Q: What does r²SCAN+rVV10 give for C24H27N3O8SZn (P1)?
A: The elastic constant (C45) is 0.6 GPa, the elastic constant (C46) is 1.5 GPa and the elastic constant (C56) is 1.7 GPa.